{"formula": "bare, unpassivated NiSi(010) (space group No. 62, Pnma setting, b shortest)", "case": "Br atom (bonded to Si of the surface) of reacted TiBr4 (split into Br3Ti (on Ni and Si) and Br (on Si)), coverage 0.89 per nm²", "xc": "r2SCAN+rVV10", "remark": "the thin slab distorts; the surface is metastable, as it has a lower form; other products may be lower", "Br–Si bond length to the surface [Å]": 2.27, "height relative to the topmost heavy atom of the surface before adsorption [Å]": 2.2}